crystal, system, theory, remark, result
gas-phase dissociative electron attachment e⁻ + EtCOMe → CH3CH2C(O)CH2 + H⁻, parent molecule: 2-butanone, r2SCAN-D4//ωB97X-D3(BJ), not checked against measurements, 0 K thermochemical threshold energy 3.18 eV
the aqueous cleavage of the B-O bond of [B(OH)F2-OSiH3]⁻ (a cluster model of borosilicate glass) by HF, "3 further explicit waters, etchant at 1 mol/L, dissociative path", LC-ωPBE-D3(BJ)/SMD//B3LYP-D4, "this method missed its lab check; no saddle was found, so a constrained structure stands in for it", "Gibbs energy at 25 °C of the second transition state, where the boron–fluorine bond forms, referenced to infinitely separated reactants 79.7 kJ mol⁻¹"
amorphous Ta₂O₅ with 4.7×10¹⁴ OH/cm², "reaction [C2H3O2]* + Ru(tmm)(CO)3 → [C2H3O2]Ru(tmm)(CO)2* + CO (Ru(tmm)(CO)3 = tricarbonyl(trimethylenemethane)ruthenium) at a full inhibitor layer of acetic acid (bound by AcOH + OH* → C2H3O2* + H2O; 3.9 per nm²), less one molecule per cell,, A = 1.27 nm², P = 10 Pa", transition-state theory on ωB97M-V//r2SCAN+rVV10, "not checked against measurements; from a constrained structure, not a true saddle; one patch of a glass that a learned potential made; the slab has a lower form; with estimated vibrations", "log10 of the site-normalised net rate (s⁻¹) at 150 °C, parallel reactions not considered -9.5; log10 of the site-normalised net rate (s⁻¹) at 250 °C, parallel reactions not considered -7.7; log10 of the site-normalised net rate (s⁻¹) at 350 °C, parallel reactions not considered -6.6"
reaction Mo(PhMe)2(g) + 6 CH3CH(CH3)OH(g) → Mo(s) + 6 CH3C(CH3)O(g) + 14/3 CH3CHCH2(g), -, r2SCAN+rVV10//rev-vdW-DF2, "this method missed its lab check, putting depositions too far uphill", electronic reaction energy ΔEr 2.84 eV; ΔG at 200 °C with each gas at 1 bar -1.63 eV; ΔG at 300 °C with each gas at 1 bar -2.46 eV; ΔG at 400 °C with each gas at 1 bar -3.28 eV
a-In–Ga–Zn–O with cation ratio In:Ga:Zn = 1:3:2, "O atom (bonded to 3 Ga and 1 Zn; 3.13 Å from the defect) at an O vacancy (charge +2; the missing O was bonded to 2 In and 1 Zn; nearest metals In at 2.2 Å, In at 2.5 Å, Zn at 2.7 Å, Ga at 3.4 Å and Ga at 3.5 Å)", DFT-r2SCAN, "not checked against measurements; a learned potential made the glass; includes a lasting rearrangement of the glass; without the cell's charged background, about 0.2 eV higher per unit of positive charge; with the core hole its sign may differ", initial-state O 1s core-level binding energy shift relative to the O average in the defect-free film 0.20 eV; change in the atom's initial-state O 1s binding energy on introducing the defect 0.26 eV
amorphous In-Ga-Zn oxide (In:Ga:Zn = 10:1:1), "In atom (bonded to 6 O; 3.97 Å from the defect) at an O vacancy holding two H (charge 0; as two H on metals; the missing O was bonded to 3 In and 1 Zn; nearest metals In at 2.1 Å, In at 2.2 Å, Zn at 2.3 Å, In at 3.1 Å and In at 3.2 Å)", DFT-r2SCAN, "such values missed their lab check, which had only other elements; a learned potential made the glass", ¹¹⁵In NQCC (C_Q) 186 MHz; asymmetry parameter η of the electric field gradient tensor 0.75
tin silicate model compound Si(OH)₃-OSn(OH)₃ undergoing neutral Si–O hydrolysis in aqueous medium, "model with 3 extra explicit waters, reacting associatively in pure water", LC-ωPBE-D3(BJ)/SMD//B3LYP-D4, "this method missed its lab check; includes the metal's uptake of water; the metal may hold too few waters; forms with a further bridge, which can be much lower, were left out", "Gibbs free energy of the reactant complex relative to the separated reactants at 25 °C -36.7 kJ mol⁻¹; Gibbs free energy difference ΔG at 25 °C of transition state 1 (Si-O formation accompanied by H transfer) with respect to the sum of the isolated reactants 26.0 kJ mol⁻¹; ΔG(INT) vs. separated reactants (adduct, 25 °C) 4.3 kJ mol⁻¹; G(TS2) − G(separated reactants) for the Si–O bond-breaking step at 25 °C 16.2 kJ mol⁻¹; G_rel of the product complex (25 °C, reference: infinitely separated reactants) -23.6 kJ mol⁻¹"
amorphous indium zinc oxide (In:Zn = 1:5 in atomic ratio) with interstitial hydrogen, mean over samples, HISS + transition-state theory with r2SCAN prefactors, "a learned potential made the glass; the activation energy is too high, to judge by measurements", "Ea from an Arrhenius fit of the defect diffusivity over 100–400 °C, charge state +1 1.21 eV"